* (211) pyrochlore Sc2Mn2O7 surface: r²SCAN specific surface energy 2.00 J/m²
* Sr16Ti15TeO48 (R3m), no spin: HSE06 crystal density 5.17 g/cm³
* (001) monoclinic Ca4GeSe5 surface (P2_1/m): r2SCAN+rVV10 ionization potential 5.26 eV
* tetragonal barium copper oxide (Ba4Cu3O7) (P4_2/mmc): r2SCAN+U formation enthalpy -1.98 eV atom⁻¹
* triclinic Fe12VO32P7 (P1): r2SCAN+U crystal density 3.93 g/cm³, E_compound − E_competing phases 8 meV atom⁻¹
* monoclinic lithium scandium hafnium nitride (Li4ScHf2N5) (P2_1/m): r²SCAN formation enthalpy -1.49 eV atom⁻¹
* hexagonal potassium scandium telluride (KSc18Te21) (P-62m): r2SCAN+rVV10 compression modulus 33 GPa
* rhombohedral Ca2SbI (R-3m): r2SCAN+rVV10 compression modulus 29 GPa
* orthorhombic In5O6HCl4 (Cmc2_1): optB86b-vdW crystal density 4.78 g/cm³, E_compound − E_competing phases 12 meV atom⁻¹
* tetragonal intermetallic Zr5AgIn2 (I4/mcm): r²SCAN V/N 22.2 Å3/atom
* CsSc3Nb2W2O16 (P2/c): HSE06 total magnetic moment per atom 0.00 Bohr magnetons per atom
* (01-12) trigonal gallium vanadate surface (P3_121), on: cation: r2SCAN+U energy of adsorption of H2O at a metal or metalloid ion site -1.01 eV, energy of adsorption of NH3 at a metal or metalloid ion site -1.66 eV, adsorption energy difference (H2O minus NH3) at a metal or metalloid cation site 0.65 eV
* rhombohedral hafnium tantalum carbide (Hf3TaC4) (R-3m): r²SCAN formation enthalpy -1.01 eV atom⁻¹
* CsSc15In14Hf6Se42 (R-3): r2SCAN+rVV10 shear elastic modulus 14 GPa, E 36 GPa
* La3ScS (P4/nmm): r2SCAN+rVV10 compression modulus 43 GPa
* NdCu2Si2 (I4/mmm): r²SCAN formation enthalpy -0.63 eV atom⁻¹